Q: What does PBEsol give for one Zn adatom at the triangular-microfaceted B step of the Pd(111) surface (remark: the program warned about an electronic state)?
A: The total-energy difference, adatom at the base of the step minus adatom on the terrace is -0.720 eV.

Q: What does PBEsol give for a single Co adatom at a close-packed step of Ta(110) (remark: functionals disagree on its spin)?
A: The total-energy difference, adatom at the base of the step minus adatom on the terrace is -0.658 eV.

Q: What does r2SCAN+rVV10 give for a single Al adatom at an A step (with a square microfacet), with Bi in every second site of its edge, of Al(111) (remark: the adatom is metastable, as it's lower once it enters or rearranges the surface; the added element's arrangement is assumed)?
A: The total-energy difference, adatom at the base of the step minus adatom on the terrace is -0.559 eV.

Q: What does r2SCAN+rVV10 give for an isolated Cr adatom at the A-type step (square microfacet) of Pt(111) (remark: the slab's magnetism may be an artefact)?
A: The total-energy difference, adatom at the base of the step minus adatom on the terrace is -0.951 eV.

Task: estimate the RPBE result for an isolated Sn adatom at the A-type step (square microfacet) of Cu(111).
Answer: total-energy difference, adatom at the base of the step minus adatom on the terrace -0.723 eV

Task: estimate the RPBE result for a single Ru adatom at a close-packed step of Ni(100) (remark: the adatom is metastable, as it's lower once it enters or rearranges the surface).
Answer: total-energy difference, adatom at the base of the step minus adatom on the terrace -0.368 eV

Task: estimate the PBEsol result for one Mn adatom at the triangular-microfaceted B step of the Mg(0001) surface.
Answer: total-energy difference, adatom at the base of the step minus adatom on the terrace -0.871 eV

Q: What does RPBE give for a single Pd adatom at a close-packed step of Ag(100)?
A: The total-energy difference, adatom at the base of the step minus adatom on the terrace is -0.247 eV.

Task: estimate the RPBE result for an isolated Cr adatom at the A-type step (square microfacet) of Co(0001) (remark: functionals disagree on its spin).
Answer: total-energy difference, adatom at the base of the step minus adatom on the terrace -0.692 eV

Q: What does RPBE give for an isolated Co adatom at the A-type step (square microfacet) of Zr(0001) (remark: the program warned about an electronic state; functionals disagree on its spin; the slab's magnetism may be an artefact)?
A: The total-energy difference, adatom at the base of the step minus adatom on the terrace is -0.656 eV.

Q: What does r2SCAN+rVV10 give for an isolated Bi adatom at the A-type step (square microfacet) of Os(0001)?
A: The total-energy difference, adatom at the base of the step minus adatom on the terrace is -1.209 eV.

Q: What does r2SCAN+rVV10 give for a single Sb adatom at a close-packed step of V(110)?
A: The total-energy difference, adatom at the base of the step minus adatom on the terrace is -0.560 eV.

Q: What does PBEsol give for one Pd adatom at the triangular-microfaceted B step of the Au(111) surface?
A: The total-energy difference, adatom at the base of the step minus adatom on the terrace is -0.836 eV.